DFT results

## monoclinic Sc₂O₃, +4.5% uniaxial deformation along [001]
rigid-ion Morse (force field) results
remark: doubtful: it relaxed to a cell whose proportions differ from the given one's by over 8%
strain energy: 16.78 meV per atom
uniaxial tensile stress (negative in compression): 8.925 GPa

## wurtzite AlN (P63mc), +1.5% biaxial strain in the (0001) plane
SevenNet-l3i5 (machine-learned potential) results
strain energy: 6.304 meV per atom
mean in-plane normal stress in the tension-positive convention: 6.172 GPa

## InGa2AlO6 (R3), -4.5% biaxial strain in the (0001) plane, other dimensions held
MACE-MPA-0 (machine-learned potential) results
strain energy: 72.34 meV per atom
mean in-plane normal stress in the tension-positive convention: -27.73 GPa

## Co₂NiSiGe (P6̄m2, hexagonal), (0001) in-plane biaxial strain of +3%, no out-of-plane cell relaxation
SevenNet-l3i5 (machine-learned potential) results
strain energy: 22.58 meV per atom
mean in-plane normal stress in the tension-positive convention: 9.639 GPa

## Ge₃Si₃N₈ (C2, monoclinic), +1.2% uniaxial deformation along [100]
DFT-PBE results
strain energy: 1.516 meV per atom
uniaxial tensile stress (negative in compression): 3.960 GPa

## GeSi₁₃ (Cm, monoclinic), biaxially strained by -1.5% in the (001) plane
Tersoff (force field) results
strain energy: 4.842 meV per atom
mean in-plane normal stress in the tension-positive convention: -2.593 GPa

## 33R-SiC (R3m, rhombohedral), +1.6% uniaxial deformation along [0001]
PET-OMAD-S+D3(BJ) (machine-learned potential) results
strain energy: 4.238 meV per atom
uniaxial tensile stress (negative in compression): 8.190 GPa

## Mo₃WSeTe₇ (Pm, monoclinic), biaxially strained by +0.8% in the (001) plane
rev-vdW-DF2 results
remark: doubtful
strain energy: 1.220 meV per atom

## Zn₆CdMgO₈ (Cm, monoclinic), (001) in-plane biaxial strain of +1%, no out-of-plane cell relaxation
MACE-MPA-0 (machine-learned potential) results
strain energy: 2.015 meV per atom
mean in-plane normal stress in the tension-positive convention: 2.451 GPa

## La2Mn3Ir3Ge4 (P2/m), -0.75% biaxial strain in the (001) plane
MACE-MPA-0 (machine-learned potential) results
strain energy: 1.223 meV per atom
mean in-plane normal stress in the tension-positive convention: -1.492 GPa

## Pd3Ni4Ge4Si (I4mm), +2% biaxial strain in the (001) plane, other dimensions held
PET-OMat-S (machine-learned potential) results
strain energy: 9.698 meV per atom
mean in-plane normal stress in the tension-positive convention: 5.211 GPa

## Os₂Sc (P6₃/mmc, hexagonal), +1.5% [11̄00] uniaxial strain, lateral dimensions fixed
DFT (r2SCAN) results
remark: doubtful: the k-mesh, or the interpolation on it, may be too coarse
strain energy: 4.055 meV per atom
uniaxial tensile stress (negative in compression): 4.918 GPa